crystal & system & method & remark & electron-impact total ionization cross section (TICS) at 10 eV [Å²] & electron-impact total ionization cross section (TICS) at 12 eV [Å²] & electron-impact total ionization cross section (TICS) at 15 eV [Å²] & electron-impact total ionization cross section (TICS) at 20 eV [Å²] & electron-impact total ionization cross section (TICS) at 30 eV [Å²] & electron-impact total ionization cross section (TICS) at 50 eV [Å²] \\
\hline
gaseous Ti(CH2Ph)Cl3 & name: (benzyl)trichlorotitanium & binary-encounter-Bethe (BEB) theory on G0W0 levels//ωB97X-D3(BJ) & not checked against measurements & 0.295 & 1.09 & 4.78 & 11.8 & 21.4 & 28.9 \\